Simulation summary

PBE0 gives a (001) slab of monoclinic Al$_2$Ga$_2$SiO$_8$ [C2/m, no. 12] (thickness t = 14.9 Å) a calculated energy gap of 4.18 eV.

DFT-PBEsol predicts that γ-Y$_2$Si$_2$O$_7$ [P2$_1$/c, no. 14] has a calculated energy gap of 4.99 eV.

WC predicts that the (10-10) surface of WVN2 [P-3m1] (9.7 Å film) has a calculated energy gap of 0.00 eV.

DFT-PBE predicts that Cd2V2O7 [C2/m] has a calculated energy gap of 2.40 eV.